Computed values

Formula	System	Theory	Remark	Result
clean Si(111)-2×2 with adatoms	reaction SiHCl3(g) → SiCl3* + H* (dissociative adsorption; SiCl3 goes to the Si rest atom and H to the Si adatom) at an adatom and the nearest rest atom (bare Si and bare Si), 1.54 nm² cell	r2SCAN+rVV10	not checked against measurements	adsorption energy prior to reaction (negative values indicate binding) -0.43 eV; E_rxn of the product vs. separated reactants -2.17 eV
low-cristobalite SiO2(101) with 4.9 single silanol groups per square nanometre	reaction O-H* + Si2Cl6 → O-Si(SiCl3)Cl2* + HCl (first ligand exchange; SiCl3 = trichlorosilyl), 1.63 nm² cell	RPBE//r2SCAN+rVV10	not checked against measurements	adsorption energy prior to reaction, negative for binding 0.51 eV; energy change on going from the separated reactants to the separated products 0.16 eV; product-complex energy relative to the separated reactants (products adsorbed, not yet desorbed) 0.49 eV; ΔE_des of the gaseous product -0.32 eV
β-Si3N4(10-10) (NH2: 4.5 nm⁻², NH: 4.5 nm⁻²)	etch step (*N)3Si(NH2) + HF(g) → (*N)3SiF + NH3(g) (HF replacing NH2), 1.32 nm² cell	rev-vdW-DF2//r2SCAN+rVV10	not checked against measurements	pre-reaction adsorption energy (negative = favorable) -0.85 eV; ΣE(isolated products) − ΣE(isolated reactants) -0.92 eV; overall reaction energy at the best site identified (reactants and products both separated) -1.03 eV; adsorbed product complex energy with respect to the isolated reactants -1.32 eV; E_des of the gaseous product 0.40 eV
(2×1) phase of H-covered Si(001)	reaction SnH4(g) + H* → SnH3* + H2(g) (exchange with a surface group; the two bonds swap partners) at a surface Ge atom next to Ge, 2.36 nm² cell	rev-vdW-DF2//r2SCAN+rVV10	not checked against measurements	adsorption energy prior to reaction, negative for binding -0.21 eV; energy change on going from the separated reactants to the separated products -0.69 eV; product-complex energy relative to the separated reactants (products adsorbed, not yet desorbed) -0.71 eV; ΔE_des of the gaseous product 0.02 eV
H-precovered GaN(0001), reaction site excepted	reaction NH3(g) + CH3* → NH2* + CH4(g) (exchange with a surface group; the molecule's H atom bonds to the surface group's C atom, and the rest of the molecule stays on the surface) at a surface B atom next to Ga, H on three top atoms in four, a neighbouring Ga bears H, 1.05 nm² cell	r2SCAN+rVV10	not checked against measurements	adsorption energy prior to reaction, negative for binding -1.94 eV; energy change on going from the separated reactants to the separated products -0.96 eV; product-complex energy relative to the separated reactants (products adsorbed, not yet desorbed) -1.16 eV; ΔE_des of the gaseous product 0.19 eV
hydrogen-passivated Ge(100)-2×1 surface with one hydrogen atom on each dimer atom	etch step (*Ge)2(*GeH)GeH + CF2(g) → (*Ge)(*GeH)GeH-CF2-*Ge (CF2 inserting into the Ge-Ge back bond), 1.28 nm² cell	RPBE//r2SCAN+rVV10	not checked against measurements	pre-reaction adsorption energy (negative = favorable) 0.22 eV; product energy minus the sum of the isolated reactant energies -0.65 eV